formula	space group	system	method	result
SrMgZn$_2$Ge$_2$	No. 164	biaxial ε$_∥$ = -1.6%, (0001) plane	DFT-r2SCAN	V/N 20.4 A^3/atom
CaHfPt$_2$Al	No. 119	-	DFT-r2SCAN	theoretical band gap 0.00 eV
Ag$_2$BiSbSe$_4$	No. 10	-	DFT-HSE06	min. optical phonon freq. at Γ (imag. as negative) -42.82 1/cm
Pb$_4$STe$_3$	No. 12	-	DFT-HSE06	formation enthalpy -0.47 eV atom⁻¹